First-principles data

rhombohedral BiCl6V in No. 148, uniaxially strained by -2% along [0001] by PBEsol+DMFT → largest screened d-shell local moment in the paramagnetic phase 2.013 μB, largest equal-time local magnetic moment of any d shell 2.241 μB
monoclinic CNi2P2Sr2 in No. 12 by PBEsol+DMFT → largest screened d-shell local moment in the paramagnetic phase 0.034 μB, largest equal-time local magnetic moment of any d shell 1.060 μB, quasiparticle mass enhancement 1.110
D022 NbPd3 in No. 139 by PBEsol+DMFT → largest screened d-shell local moment in the paramagnetic phase 0.184 μB, largest equal-time local magnetic moment of any d shell 1.773 μB, quasiparticle mass enhancement 1.149
monoclinic CoFe5Ni in No. 8 by PBEsol+DMFT → largest screened d-shell local moment in the paramagnetic phase 2.181 μB, largest equal-time local magnetic moment of any d shell 2.552 μB
MgCu5S5Se in P3m1, -1.5% biaxial strain in the (0001) plane by PBEsol+DMFT → largest screened d-shell local moment in the paramagnetic phase 0.038 μB, largest equal-time local magnetic moment of any d shell 0.569 μB, quasiparticle mass enhancement 1.037
rhombohedral Hf3Ru4Zn in No. 166 by PBEsol+DMFT → largest screened d-shell local moment in the paramagnetic phase 0.083 μB, largest equal-time local magnetic moment of any d shell 1.440 μB, quasiparticle mass enhancement 1.079
LaNiO3 in Imma by PBEsol+DMFT → largest screened d-shell local moment in the paramagnetic phase 0.550 μB, largest equal-time local magnetic moment of any d shell 1.345 μB, quasiparticle mass enhancement 2.655
Co2Se3 in P21/m, +1% uniaxial strain along [001] by PBEsol+DMFT → largest screened d-shell local moment in the paramagnetic phase 0.155 μB, largest equal-time local magnetic moment of any d shell 1.368 μB, quasiparticle mass enhancement 1.272
orthorhombic Al6Co5Pt in No. 65 by PBEsol+DMFT → largest screened d-shell local moment in the paramagnetic phase 0.315 μB, largest equal-time local magnetic moment of any d shell 1.347 μB, quasiparticle mass enhancement 1.580
monoclinic As3Hf8Ni4P in No. 8, (001) plane strained biaxially by +0.75% by PBEsol+DMFT → largest screened d-shell local moment in the paramagnetic phase 0.060 μB, largest equal-time local magnetic moment of any d shell 1.052 μB, quasiparticle mass enhancement 1.081
rhombohedral GaMg2NiO6 in No. 146, (0001) plane strained biaxially by +1% by PBEsol+DMFT → largest screened d-shell local moment in the paramagnetic phase 0.066 μB, largest equal-time local magnetic moment of any d shell 1.209 μB, quasiparticle mass enhancement 1.048
tetragonal Fe4NiPd3 in No. 139, (001) plane strained biaxially by -1.6% by PBEsol+DMFT → largest screened d-shell local moment in the paramagnetic phase 2.528 μB, largest equal-time local magnetic moment of any d shell 2.758 μB
B2 NiAl in Pm-3m by PBEsol+DMFT → largest screened d-shell local moment in the paramagnetic phase 0.037 μB, largest equal-time local magnetic moment of any d shell 0.929 μB, quasiparticle mass enhancement 1.153
HfNi6As in P4/mmm by PBEsol+DMFT → largest screened d-shell local moment in the paramagnetic phase 0.069 μB, largest equal-time local magnetic moment of any d shell 1.014 μB, quasiparticle mass enhancement 1.374
cubic CoRhRu6 in No. 200 by PBEsol+DMFT → largest screened d-shell local moment in the paramagnetic phase 0.553 μB, largest equal-time local magnetic moment of any d shell 1.619 μB, quasiparticle mass enhancement 1.429
tetragonal Pb4PdPt in No. 123 by PBEsol+DMFT → largest screened d-shell local moment in the paramagnetic phase 0.000 μB, largest equal-time local magnetic moment of any d shell 0.679 μB, quasiparticle mass enhancement 1.003
tetragonal Co5NbTi4 in No. 123, at 12 GPa by PBEsol+DMFT → largest screened d-shell local moment in the paramagnetic phase 0.367 μB, largest equal-time local magnetic moment of any d shell 1.742 μB, quasiparticle mass enhancement 1.429
monoclinic Co2MnPt8 in No. 12, (100) plane strained biaxially by -2% by PBEsol+DMFT → largest screened d-shell local moment in the paramagnetic phase 3.752 μB, largest equal-time local magnetic moment of any d shell 3.885 μB
MnRh2Pt6 in C2/m by PBEsol+DMFT (remark: not the ground state) → largest screened d-shell local moment in the paramagnetic phase 3.750 μB, largest equal-time local magnetic moment of any d shell 3.889 μB
Al2CuO4 spinel, at 3 GPa by PBEsol+DMFT → largest screened d-shell local moment in the paramagnetic phase 0.944 μB, largest equal-time local magnetic moment of any d shell 0.974 μB
orthorhombic Co2GeRuSi2 in No. 38, uniaxially strained by +2% along [001] by PBEsol+DMFT → largest screened d-shell local moment in the paramagnetic phase 0.313 μB, largest equal-time local magnetic moment of any d shell 1.398 μB, quasiparticle mass enhancement 1.449
FeZn2Al6 in P-62m, +1% biaxial strain in the (0001) plane by PBEsol+DMFT → largest screened d-shell local moment in the paramagnetic phase 0.160 μB, largest equal-time local magnetic moment of any d shell 1.621 μB, quasiparticle mass enhancement 1.098
tetragonal Mn4Mo5Ti in No. 123 by PBEsol+DMFT (remark: doubtful: the result may owe much to the strain of another method's geometry) → largest screened d-shell local moment in the paramagnetic phase 1.447 μB, largest equal-time local magnetic moment of any d shell 2.385 μB, quasiparticle mass enhancement 2.324
trigonal Ca2I6Mn in No. 162 by PBEsol+DMFT → largest screened d-shell local moment in the paramagnetic phase 4.872 μB, largest equal-time local magnetic moment of any d shell 4.885 μB